Simulation summary

Within r2SCAN, SrGa$_2$AsH$_2$ [P1, No. 1] is found to have a clamped-ion permittivity ε$_∞$ computed with the r2SCAN functional of 9.92.